DFT (PBEsol) gives MnP-type MoAs [Pnma] (-1% biaxial strain in the (001) plane) a calculated band gap of 0.00 eV.